Ta2O5 (amorphous), reaction Ta-O + H2S → Ta-SH + H-O of one molecule with one Ta-O bond, product state for one 1.84 Å Ta–O bond chosen for a low-energy transition state, attacked Ta bonded to 6 O, leaving O bonded to 2 Ta with a bond angle of 141° | r²SCAN+rVV10 (remark: a learned potential made the glass; other bonds change too; the attacked bond doesn't fully break) | distance between the attacked Ta and the leaving O: 2.04 Å | Ta–S_mol distance at the attacked Ta: 2.70 Å | S–H distance (S from the molecule, H the transferred atom): 3.11 Å | separation between the departing oxygen and the hydrogen being transferred: 0.98 Å